Calculated properties

- SiO2 with an amorphous structure, one Ar atom, at rest in the deepest energy well of a single cell, centered 3.12 Å from the closest atom of the undisturbed matrix, with a closest contact of 3.15 Å between Ar and O: r2SCAN+rVV10 (remark: a learned potential made the glass) Bader effective charge of argon 0.00 e, maximum displacement magnitude among the glass matrix atoms 0.05 Å, energy cost of deforming the glass 0.00 eV
- gas-phase decomposition of the HfCl(NH2)⁻ anion to NH2⁻ and neutral HfCl: ωB97M-V//ωB97X-D3(BJ) (remark: not checked against measurements) reaction energy for dissociation at 0 K 4.52 eV
- Sn-substituted HfO2 (monoclinic, P21/c) with a Sn cation fraction of 6.25%, coherent with the (001) plane of the polar phase at -2% biaxial strain, in its own most stable orientation, one SQS supercell (Hf30Sn2O64): r2SCAN (remark: not checked against measurements) mean strain-clamped static permittivity, electronic plus ionic 16.9, static permittivity normal to the film at fixed strain, with its long axis along the film's normal and its twofold axis in the film's plane 14.7, average ion-clamped dielectric constant ε∞ 4.57, lowest principal static dielectric constant at constant strain 14.1, intermediate principal clamped static permittivity ε^S 17.9, highest principal static k value at fixed strain 18.7
- amorphous Al2O3 with 7.2 OH per nm², reaction O-[C4H12NSi]* + MoCl5 → O-MoCl4* + [C4H12NSi]Cl at a full inhibitor layer of bis(dimethylamino)dimethylsilane (bound by SiMe2(NMe2)2 + H* → SiC4H12N* + C2H7N; 1.8 per nm²), 1.11 nm² cell: optB88-vdW//r2SCAN+rVV10 (remark: not checked against measurements; an unconfirmed saddle; one patch of a glass that a learned potential made; other bonds change too; the slab has a lower form) ETS relative to the separated reactants 0.25 eV, energy barrier with respect to the adsorbed state 1.08 eV
- gas-phase reaction Ga(acac) + H2O → Ga(OH) + Hacac, acac: acetylacetonato: transition-state theory on ωB97M(2)//ωB97M-V (remark: not checked against measurements; the saddle lies below the separated products; the barrier from the reactants' complex may be much higher) log10(k′/s⁻¹), with k′ the pseudo-first-order rate constant at 100 Pa co-reactant and 200 °C 0.5, log10(k′/s⁻¹), with k′ the pseudo-first-order rate constant at 100 Pa co-reactant and 300 °C 0.8, log10(k′/s⁻¹), with k′ the pseudo-first-order rate constant at 100 Pa co-reactant and 400 °C 1.1
- protolytic elimination of HCl from MoCl5 + HI to form MoCl4I in the gas phase: transition-state theory with Eckart tunneling on ωB97M-V//ωB97X-D3(BJ) (remark: this method missed its lab check on rates) log10 of the per-collision reaction probability at 100 °C in the high-pressure limit -8.7, log10 of the per-collision reaction probability at 200 °C in the high-pressure limit -7.7, log10 of the per-collision reaction probability at 300 °C in the high-pressure limit -7.1, log10 of the per-collision reaction probability at 400 °C in the high-pressure limit -6.6
- ZrO2 (P42/nmc), interstitial Fe, with the pure elements as reservoirs: HSE06 (remark: a lower state may be missing; a hybrid suits this metal reservoir poorly; not checked against measurements) formation energy in the 0 charge state with the Fermi level at the valence band maximum 4.25 eV
- Pt(111) with 0.9 F per nm² on its terrace, etch step *PtF2 + *F → PtF3(g) (the Pt is an adatom, and takes F from the terrace), 1.07 nm² cell: RPBE//r2SCAN+rVV10 (remark: not checked against measurements; its electronic state is in doubt; the open-shell product is less sure) largest cumulative energy rise from any state to a later one on the reaction and desorption pathway 2.22 eV
- polar orthorhombic (Pca21) ZrO2 with Bi on 6.25% of the cation sites and compensating vacancies on 1.56% of the O sites, stress-free, one quasi-random Zr30Bi2O63 cell, single domain, axis 1 the long one and 3 along the polarization as counted from fluorite: HSE06 (remark: not checked against measurements) piezoelectric modulus e33 -1.31 C m⁻², piezoelectric modulus e31 -2.15 C m⁻², piezoelectric modulus e32 -1.83 C m⁻², piezoelectric modulus e15 -0.40 C m⁻², piezoelectric modulus e24 0.58 C m⁻²
- gaseous GeOI2, name: diiodooxogermanium: CCSD(T)//ωB97X-D3(BJ) (remark: not checked against measurements) IE_ad 9.66 eV, adiabatic EA 2.63 eV
- gaseous V(NMe2)2⁻, quintet, anion of: bis(dimethylamido)vanadium: ωB97X-D3(BJ) (remark: a ground state's spin is unsure) V Hirshfeld charge -0.09 e, Hirshfeld charge per dimethylamido ligand -0.46 e, Hirshfeld spin population on the V atom 3.73, Hirshfeld spin on each dimethylamide ligand 0.14
- Ir-doped Mo(110) (one substitutional Ir in the topmost layer): rev-vdW-DF2 Ir height above the topmost atoms of the clean surface -0.09 Å, Ir displacement from the ideal lattice site 0.09 Å, nearest Ir–Mo separation 2.63 Å, partial charge on Ir from Bader analysis -1.13 e, maximum host-atom displacement Δr_max 0.06 Å
- gas-phase ion-pair formation e⁻ + SiCl2(py) → SiCl2⁻ + pyridine⁺ + e⁻, py: pyridine: B2GP-PLYP-D3(BJ)//ωB97X-D3(BJ) (remark: not checked against measurements) thermochemical reaction threshold ΔE(0 K) 9.04 eV
- beta-Ga2O3 (C2/m), Hf(Ga), 1×10²⁰ cm⁻³ defects of charge +1 on octahedral gallium sites, 300 K, within the RTA, free-carrier scattering omitted: HSE06 (partly with r2SCAN force constants) + T-matrix and Boltzmann transport (remark: the same calculation in r2SCAN missed its lab check on dopants that give free carriers; the defect's scattering is probably a little low) phonon frequency at 50% cumulative lattice thermal conductivity 2.0 THz, phonon mean free path (MFP) at which cumulative κ reaches 50% of the total 58 nm
- β-Si3N4, Fe(Si): HSE06 distance between Fe and its nearest neighbor N in the 0 charge state 1.81 Å, displacement of Fe from the lattice site in charge state 0 0.02 Å, distance between Fe and its nearest neighbor N in the -1 charge state 1.89 Å, displacement of Fe from the lattice site in charge state -1 0.06 Å, distance between Fe and its nearest neighbor N in the -2 charge state 1.94 Å, displacement of Fe from the lattice site in charge state -2 0.10 Å
- pre-reaction complex for MoO2Br2 + SiF(OH)(OSiH3)2 → MoO(OSiF(OSiH3)2)(OH)Br2 in the gas phase, singlet; second reactant: a molecular model of a silanol beside a fluoride; surface modeled: silica: ωB97X-D3(BJ) ΔS with respect to the free reactants at 298 K and 1 bar -192.6 J/(mol K), overall charge on the first reactant's atoms by Hirshfeld (stockholder) partitioning 0.00 e
- IrO2 (P42/mnm): LAK (remark: not checked against measurements) ballistic-limit conductance per cross-sectional area, current crossing the (001) plane 0.515 ×10¹⁵ S/m², ballistic-limit conductance per cross-sectional area, current crossing the (100) plane 0.688 ×10¹⁵ S/m², ballistic-limit conductance per cross-sectional area, current crossing the (110) plane 0.650 ×10¹⁵ S/m², ballistic-limit conductance per cross-sectional area, current crossing the (101) plane 0.575 ×10¹⁵ S/m², ballistic-limit conductance per cross-sectional area, current crossing the (111) plane 0.606 ×10¹⁵ S/m², mean ballistic G/A, averaged over all planes 0.626 ×10¹⁵ S/m²
- initially unpassivated, dimerized germanium (100) in the buckled p(2×2) structure, after adsorbing 6.3 oxygen atoms per nm², reaction 1/2 O2(g) → O(surface), cell area 1.28 nm²: r2SCAN+rVV10 (remark: this method missed its lab check on metals; a rebuilt layer, which a real surface needn't reach) integral reaction energy at this coverage, averaged from zero coverage -2.76 eV, incremental reaction energy, averaged from 3.1 per nm² up to this coverage -2.89 eV
- isolated TiO2(101) slab of 4 cation layers cleaved from bulk anatase (I41/amd), 2 adsorbed HF per face in a 2×1 cell (39 Å²): r2SCAN+rVV10 (remark: not checked against measurements) mean Bader charge of the cations in cation layer 1, counted inward from the surface and averaged over the two faces 2.38 e, mean Bader charge of the cations in cation layer 2, counted inward from the surface and averaged over the two faces 2.36 e
- gas-phase reaction [Y(OMe)3]2 → 2 Y(OMe)3: a collision-limit estimate on ωB97M-V//PBE0-D3(BJ) (remark: not checked against measurements) log10 of the upper limit to the high-pressure-limit rate constant (s⁻¹) at 200 °C -6.4, log10 of the upper limit to the high-pressure-limit rate constant (s⁻¹) at 300 °C -1.5, log10 of the upper limit to the high-pressure-limit rate constant (s⁻¹) at 400 °C 1.9
- aminated monoclinic HfO2(001), with 3.8 bridging NH2 and 3.8 bridging OH per nm², reaction N-H* + Hf(NMe2)4 → N-Hf(NMe2)3* + HNMe2 (first ligand exchange), surface supercell of 1.06 nm²: ωB97M-V//r2SCAN+rVV10 (remark: not checked against measurements) reactant adsorption energy (negative if bound) -1.86 eV, reaction energy with both reactants and products at infinite separation -1.29 eV, ΔE_rxn from the separated reactants to the separated products, at the most favourable site found -1.56 eV, ΔE_rxn from the separated reactants to the adsorbed products, prior to desorption -1.90 eV, desorption energy of the gas-phase product 0.61 eV
- monoclinic (P21/c) Hf0.5Zr0.5O2 where La and Si occupy 12.5% and 6.25% of the cation sites and compensating vacancies occupy 3.12% of the O sites, fully relaxed Hf13Zr13La4Si2O62 supercell, one special quasi-random structure: r2SCAN (remark: not checked against measurements) average ion-clamped dielectric constant ε∞ 4.49
- H⁻ + CH2CCN channel in DEA to gaseous CH2=CHCN, parent molecule: acrylonitrile: CCSD(T)//ωB97X-D3(BJ) (remark: not checked against measurements) thermochemical reaction threshold ΔE(0 K) 3.81 eV
- decomposition of adsorbed cyclo[CH2CH2CH2CHCH] into the adsorbates cyclo[CH2CH2CHCHCH] and H on ScSi(010) terminated by Sc and Si (unit cell with c < a < b): rev-vdW-DF2 (remark: the program warned about an electronic state) C–H distance in the transition state, breaking bond 1.58 Å, abs(ν_imag) at the TS, rigid slab 910 cm⁻¹, net atomic Bader charges summed over the adsorbate in the transition state -1.09 e, E_ZPE(TS) − E_ZPE(IS) -0.13 eV
- gas-phase dissociation Si(OMe)3⁺ → Si(OMe)2 + OCH3⁺ (rearranged): ωB97M-V//ωB97X-D3(BJ) (remark: not checked against measurements) reaction energy for dissociation at 0 K 3.82 eV
- the reaction Mo(NH3)Br* → Mo(NH2)Br* + H* on Mo/N-terminated β-Mo2N(001): optB88-vdW//rev-vdW-DF2 (remark: the same calculation in rev-vdW-DF2 missed its lab check) activation barrier relative to the adsorbed reactant 0.72 eV
- TiO2 (anatase, 16 f.u.) with 1 of the Ti sites occupied by Ba and 1 of the O sites vacant, lowest arrangement found, stress-free, space group Pm, the ideal anatase cell's axes a ≤ b, single domain at 0 K and fixed strain: LDA (remark: the same calculation in r2SCAN+rVV10 missed its lab check; the anatase cell is partly reconstructed; a very soft mode makes the permittivity uncertain along one axis; functionals disagree on whether it's polar; the cell is polar, so this may be a frozen ferroelectric's response) average static dielectric constant 67.7, εa(0) 131, total (electronic + ionic) dielectric constant along b 46.9, zero-frequency relative permittivity for E ∥ c 25.2
- an isolated pair of neutral F and Ne atoms, lowest electronic state found: scalar-relativistic r2SCAN HOMO energy at 0.7 Å -2.72 eV, HOMO energy at 0.8 Å -2.66 eV, HOMO energy at 0.9 Å -2.61 eV, HOMO energy at 1 Å -2.45 eV, HOMO energy at 1.1 Å -2.02 eV, HOMO energy at 1.2 Å -4.04 eV
- underdense amorphous InGaZnO4 of density 4.75 g/cm³, Zn atom (bonded to 4 O at 1.90 to 2.05 Å), defect-free, melt-quenched sample 7: r2SCAN (remark: such values missed their lab check; a learned potential made the glass) nuclear quadrupole coupling constant C_Q of ⁶⁷Zn 23.0 MHz, asymmetry parameter η of the electric field gradient tensor 0.81
- solid Ga(C3H9As)Cl3 (C3H9As has SMILES C[As](C)C), P21/m phase, molecular solid, 2 formula units in each primitive cell: r2SCAN+rVV10//rev-vdW-DF2 (remark: the same calculation in rev-vdW-DF2 missed its lab check on differences between like compounds) magnitude of the static lattice energy (vibrations neglected) 120.8 kJ/mol, enthalpy of sublimation at 298 K 115.4 kJ/mol
- the aqueous equilibrium [Si(OH)4] + C9H7NO ⇌ [Si(C9H6NO)(OH)3] + H2O, ligand, in any protonation state: 8-hydroxyquinolinate: ωB97M-V/C-PCM//B3LYP-D4 with no outer waters (remark: not checked against measurements, and ωB97M-V/SMD's mean absolute error on binding constants is 8.1 log units) logarithm of the equilibrium constant (log_10 K) at 25 °C -3.6
- bare W(110), reaction pyrrole → C4H4N* + H* (by C-H scission), 1.13 nm² cell: rev-vdW-DF2//r2SCAN+rVV10 (remark: r2SCAN+rVV10 missed its lab check on barriers) energy barrier with respect to the adsorbed state 0.87 eV, ETS relative to the separated reactants -1.50 eV